RbCl2F in P4/mmm by HSE06 hybrid DFT → volume 27.9 Å³/atom
InAl3P3As in Cm by r2SCAN+D3(BJ)-ATM → volume 22.1 Å³/atom
Zn6S5Se in C222 by SG4 → volume 19.7 Å³/atom
ordered Ba2Si0.5Ge0.5Te4 in Pm by PET-OMat-S (machine-learned potential) → volume 39.3 Å³/atom